First-principles data

1. hydroxyl-covered monoclinic HfO2(001) with a bridging OH density of 7.6 × 10¹⁴ cm⁻², C atom (in C2H3O2; bonded to 3 H and C) of reacted acetic acid (split into C2H3O2 (on Hf) and H (on O)), adsorption density 0.95 nm⁻²: r2SCAN+rVV10 (remark: other products may be lower) bond length C-H 1.09 Å, bond length C-C 1.50 Å, height above the adsorbate-free surface's top heavy atom 2.7 Å
2. SiO2 (amorphous, dried, strained and exposed Si, free OH: 1.4/nm²), C atom (in C5HF6O2; bonded to H and 2 C) of reacted hexafluoroacetylacetone (enol) (split into C5HF6O2 (on Si) and H (on O)), adsorption density 0.69 nm⁻²: r2SCAN+rVV10 (remark: one small patch, and a learned potential made the glass; the surface is metastable, as it has a lower form; other products may be lower) bond length C-H 1.08 Å, shortest bond length C-C 1.35 Å, longest bond length C-C 1.46 Å, height above the adsorbate-free surface's top heavy atom 1.0 Å